Q: What does r2SCAN give for CrZn$_2$Se$_3$ in Imm2, #44?
A: The shear modulus is 13 GPa and the modulus of elasticity in tension is 36 GPa.

Q: What does r2SCAN give for Sc$_3$BN in P3m1, #156?
A: The shear modulus is 61 GPa and the modulus of elasticity in tension is 152 GPa.

Task: estimate the r²SCAN+U result for PtNiO$_2$ in R$\bar{3}$m, #166.
Answer: shear modulus 85 GPa and modulus of elasticity in tension 223 GPa

Q: What does r2SCAN give for W$_3$V in Pm$\bar{3}$n, #223?
A: The shear modulus is 112 GPa and the modulus of elasticity in tension is 298 GPa.

Q: What does PBEsol give for Au$_5$Si$_3$ in Pnc2, #30?
A: The shear modulus is 22 GPa and the modulus of elasticity in tension is 61 GPa.

Task: estimate the r²SCAN+rVV10 result for Hg$_5$CuCsAs$_4$Te$_4$Se$_8$ in I$\bar{4}$, #82.
Answer: shear modulus 10 GPa and modulus of elasticity in tension 27 GPa

Q: What does r2SCAN give for CuBe4 in I4/m?
A: The shear modulus is 96 GPa and the modulus of elasticity in tension is 235 GPa.

Task: estimate the r2SCAN result for Ni$_8$Fe in Cmmm, #65.
Answer: shear modulus 106 GPa and modulus of elasticity in tension 273 GPa